Computed values

| Crystal | Symmetry | Case | Functional | Remark | Result |
|---|---|---|---|---|---|
| Hf2RuSi2 | C2/m | (010) surface, 8.0 Å film | GGA-PBEsol | - | E_surf 2.65 J m⁻² |
| indium arsenide | P4_2/mnm, tetragonal | point defect In(i)^×, supercell of 32 atoms, under indium-rich conditions | SOGGA | doubtful | E_f 1.05 eV |
| Ta5WC6 | C2/m, monoclinic | (1 1 0)-oriented surface, 8.9 Å thick film | HSE06 hybrid DFT | - | workfunction 3.83 eV |
| barium peroxide | Immm, orthorhombic | - | mBEEF | - | calculated energy band gap 2.88 eV |
| Ca2AsI | R-3m, rhombohedral | point defect F(i)^×, 28 atoms per supercell | HSE06 hybrid DFT | - | calculated max. energy gap near EF 2.244 eV; calculated E_LUMO − E_HOMO 0.000 eV |
| triiron silicide | Fm-3m, cubic | point defect Mn(Fe) (next to 4 Fe and 4 Si), 16.7% Mn-doped | AM05 | - | mean density of states in a window of roughly ±0.4 eV centred on EF 0.958 states/eV per atom; spin polarization near the Fermi level 29.36 %; M_tot per cell 7.083 μ_B; max. atomic spin moment ms 2.274 μ_B |
| CdSiPAs | Cc | (010) surface, 4.1 Å film | HSE06 hybrid DFT | - | VBM depth below vacuum 5.92 eV |
| HfAgZn | - | (10-10)-oriented film, thickness ≈ 13 Å, indices referred to the ordered cell | BEEF-vdW | - | workfunction 4.31 eV |
| MoNiSi | Pnma, orthorhombic | (1 0 0)-oriented surface, 6.0 Å thick film | r2SCAN meta-GGA | - | E_surf 2.99 J m⁻² |
| Ga6AsN5 | P31m, trigonal | - | HLE17 | - | hole effective mass (harmonic mean over directions) 0.419 mₑ |
| Cd4SnSe5 | I4/mmm, tetragonal | (1 1 0)-oriented surface, 11.4 Å thick film | PET-OMat-S (machine-learned potential) | - | E_surf 0.17 J m⁻² |
| cadmium diarsenide | I4_122, tetragonal | - | DFT-LDA | - | calculated E_LUMO − E_HOMO 0.049 eV |
| SnGe2STe2 | P3m1, trigonal | point defect Al(Ge) (next to 3 S and 3 Te), 1 of 8 replaced | PET-OMat-S (machine-learned potential) | - | substitution energy E_sub -0.42 eV |
| Mn2Ga2Si | P-3m1 | (0001) surface, 14.9 Å film | r2SCAN meta-GGA | - | mean density of states in a window of roughly ±0.2 eV centred on EF 0.497 states/eV per atom; spin polarization near the Fermi level -53.93 %; max. atomic spin moment ms 3.369 μ_B |
| CaMg2Rh | Pnma, orthorhombic | point defect V(Ca)^×, 32 atoms per supercell | r2SCAN meta-GGA | - | mean density of states in a window of roughly ±0.4 eV centred on EF 0.439 states/eV per atom |
| MgAl2B6 | P6/mmm, hexagonal | (10-10)-oriented surface, 9.1 Å thick film | HSE06 hybrid DFT | doubtful: it includes the strain energy of another functional's geometry | E_surf 2.99 J m⁻² |
| Mg2Sc2RhAg3 | I4/mmm | - | HSE06 hybrid DFT | - | formation energy per atom -0.44 eV/atom |
| RbK2LaI6 | R3, rhombohedral | point defect V(K)^× (site 2 of 2), 30 atoms per supercell | r2SCAN+D4 | - | M_tot per cell 0.999 μ_B; max. atomic spin moment ms 0.118 μ_B |
| Zn3Ta2O8 | C2/c, monoclinic | point defect Sc(Zn) (site 2 of 2), 1 of 6 replaced | r2SCAN meta-GGA | - | M_tot per cell 1 μ_B |
| Pd3Zn2O8 | C2/m, monoclinic | (1 0 0)-oriented surface, 9.4 Å thick film | HSE06 hybrid DFT | - | calculated minimum direct band gap 3.163 eV |
| Mg2CrMn3S8 | R-3m, rhombohedral | - | r2SCAN meta-GGA | - | mean density of states in a window of roughly ±0.4 eV centred on EF 0.344 states/eV per atom; spin polarization near the Fermi level 99.98 %; max. atomic spin moment ms 3.963 μ_B |
| Ca2Pt3AlSi4 | C222 | Pd substituting for Pt (4-fold site), 1 in 9 | HSE06 hybrid DFT | doubtful: it includes the strain energy of another functional's geometry | substitution energy E_sub 0.35 eV |
| La2Mn3RhP4 | P-4m2 | neutral Rh-on-Mn antisite (site 3 of 3), 30-atom cell, from the pure elements | GGA-PBEsol | doubtful: the cells may be in different spin or electronic states, so their differences needn't come from the stated change | E_f -0.45 eV |
| Cu3ZnF8 | Cm, monoclinic | point defect Sb(Cu) (site 2 of 3), 1 of 9 replaced | GGA-PBEsol | doubtful | spin polarization near the Fermi level -78.26 %; M_tot per cell 7 μ_B |
| HgGa4Sb4Te | R3m, rhombohedral | (11-20)-oriented surface, 8.7 Å thick film | r2SCAN meta-GGA | - | E_surf 0.43 J m⁻² |
| Hf3ZrN4O2 | Amm2, orthorhombic | - | MACE-MPA-0 (machine-learned potential) | - | cell volume per atom 17.7 Å3/atom |
| BiF2Cl | Cmcm, orthorhombic | (0 0 1)-oriented surface, 14.3 Å thick film | r2SCAN meta-GGA | - | VBM depth below vacuum 8.23 eV |
| Hf10In3Sb3 | P-62m, hexagonal | point defect C(i)^×, pure-element reservoirs, 32-atom supercell | MACE-MPA-0 (machine-learned potential) | - | E_f -2.09 eV |
| CaRuAsF | P4/nmm | (101) surface, 10.8 Å film | GAM | - | mean density of states in a window of roughly ±0.2 eV centred on EF 0.312 states/eV per atom |
| LaPdGaN | P4/nmm, tetragonal | point defect V(Pd)^×, 32 atoms per supercell | HSE12 | - | mean density of states in a window of roughly ±0.4 eV centred on EF 0.262 states/eV per atom |
| RuRh5Al6 | Immm, orthorhombic | (0 0 1)-oriented surface, 12.6 Å thick film | HSE06 hybrid DFT | - | mean density of states in a window of roughly ±0.2 eV centred on EF 0.245 states/eV per atom |
| YbCuSb | P6_3/mmc, hexagonal | point defect Ag(Cu), 1 of 8 replaced | MACE-MPA-0 (machine-learned potential) | - | substitution energy E_sub 0.15 eV |